DFT results

* 2H-WS2 in P63/mmc, C on W's site: DD-RSH-CAM (remark: this charge state isn't settled) shortest C–S separation, defect charge -4 1.74 Å, distance of the C atom from the lattice site, charge -4 1.19 Å